Crystal  Symmetry  Functional  Calculated band gap [eV]
La3GaN4  Pm-3m  GGA-PBEsol  0.0